Simulation summary

The band of the bend of CH bonded to two C (the 5th highest in wavenumber of 8 such; one mode per cell) at the reacting site after the step O-H* + SiPh(OMe)3 → O-SiPh(OMe)2* + MeOH on hydroxylated (101) face of α-cristobalite SiO2 with 4.9 OH nm⁻² present as single silanols (simulation cell of 1.6 nm²) was studied in r2SCAN+rVV10 (remark: such values missed their lab check in r2SCAN+rVV10; the product may have lower forms), where its harmonic frequency equals 940 cm⁻¹ and its vibrational wavenumber in the harmonic approximation with hydrogen exchanged for deuterium equals 770 cm⁻¹.